monoclinic Li₃Tl₂Cd₆InTe₄Se₈ (P2), (010) face by r2SCAN+rVV10 → surface energy 0.38 J/m²
Mg2CuZn3 (P63/mmc), (11-24) surface by r²SCAN → surface energy 1.19 J/m²
Ba3Sr4Ge13 (P3), (12-31) surface by r²SCAN → surface energy 0.55 J/m²
cubic W₃Os₂SiC (Fd-3m), (110) face by PBEsol → surface energy 2.98 J/m²
orthorhombic MoAlGe (F222), (001) face by r²SCAN → surface energy 2.03 J/m²
orthorhombic LiY₇GeSi₇ (Pmmn), (001) face by r²SCAN → surface energy 0.34 J/m²
Ba2AuO3 (Immm), (121) surface by r2SCAN+rVV10 → surface energy 0.72 J/m²
Sn2GeO6 (P321), (10-10) surface by r2SCAN+rVV10 → surface energy 1.80 J/m²
hexagonal ZrO (P-62m), (10-11) face by r²SCAN → surface energy 1.68 J/m²
monoclinic Cs₃InS₃ (C2/m), (110) face by r2SCAN+rVV10 → surface energy 0.31 J/m²
orthorhombic BaPdIn₂ (Cmcm), (112) face by r²SCAN → surface energy 0.67 J/m²
monoclinic CoNiSi₂ (P2₁), (010) face, NM calculation by PBEsol → surface energy 1.63 J/m²
trigonal MgNb₂O₆ (P-31m), (0001) face by r²SCAN → surface energy 0.60 J/m²
Ba2SrSiO5 (I4/mcm), (101) surface by r²SCAN → surface energy 0.70 J/m²
orthorhombic AgInGeS₄ (Pna2₁), (110) face by r²SCAN → surface energy 0.30 J/m²
cubic LiCu₃S₂ (Pn-3m), (211) face by r²SCAN → surface energy 0.35 J/m²